Computed values

DFT (PBEsol) gives the (010) face of Ba₂RuO₂Se₂ (C2/m) (d_slab = 8.0 Å) a net magnetic moment μ of 0.29 Bohr magnetons per atom.

LDA+U gives TlCrO₂Cl₂ (Pmm2) a net magnetic moment μ of 0.50 Bohr magnetons per atom.

DFT (PBEsol) gives the (100) face of D022 VAl₃ (d_slab = 5.6 Å) a net magnetic moment μ of 0.10 Bohr magnetons per atom.

DFT (r2SCAN) gives a 2D sheet of CrSeI (P2₁/m) (2 ML) a net magnetic moment μ of 1.00 Bohr magnetons per atom.

DFT (r2SCAN) gives Co₃Cu₅ intermetallic (Fmmm) a net magnetic moment μ of 0.68 Bohr magnetons per atom.

DFT (PBEsol) gives the (110) face of MnCoGa intermetallic (I4mm) (d_slab = 8.3 Å) a net magnetic moment μ of 1.33 Bohr magnetons per atom.

DFT (PBEsol) predicts that TiMoCo₃Pt₃ intermetallic (P4̄m2) has a net magnetic moment μ of 0.36 Bohr magnetons per atom.

DFT (r2SCAN) gives the (001) face of RhCo₃Ni₂Al₆ intermetallic (C2/m) (d_slab = 12.2 Å) a net magnetic moment μ of 0.19 Bohr magnetons per atom.

MGGAC predicts that the (112̄0) face of silver chromium telluride (AgCrTe₂) (R3̄m) (d_slab = 5.9 Å) has a net magnetic moment μ of 0.75 Bohr magnetons per atom.

DFT (r2SCAN) predicts that titanium aluminum carbide (Ti₆Al₂C) (Fm3̄m) has a net magnetic moment μ of 0.25 Bohr magnetons per atom.

WC gives the (101) face of Fe₄Zn₃ intermetallic (I4/mmm) (d_slab = 8.6 Å) a net magnetic moment μ of 1.35 Bohr magnetons per atom.

r2SCAN+rVV10 gives the (110) face of cobalt nickel zinc germanide (CoNiZnGe) (F4̄3m) (d_slab = 6.0 Å) (remark: doubtful) a net magnetic moment μ of 0.34 Bohr magnetons per atom.

DFT (PBEsol) gives Fe₃PdPtNi₂ intermetallic (P1̄) a net magnetic moment μ of 1.45 Bohr magnetons per atom.

hybrid DFT (HSE06) gives europium iron silicide (EuFe₂Si₂) (I4/mmm) a net magnetic moment μ of 2.36 Bohr magnetons per atom.

WC predicts that Fe3Pt2 (I4/mmm) has a net magnetic moment μ of 1.93 Bohr magnetons per atom.

HSEsol predicts that the (100) face of Cs₂MoOF₅ (I4mm) (d_slab = 9.7 Å) has a net magnetic moment μ of 0.11 Bohr magnetons per atom.